DFT results

S segregated at the Σ5 (310)[001] symmetric tilt grain boundary in fcc Ag, substitutional at an Ag site 1.3 Å from the GB plane, one solute per 1.07 nm²; r2SCAN (remark: this method missed its lab check); segregation energy from a substitutional site in bulk Ag (negative if bound): -0.56 eV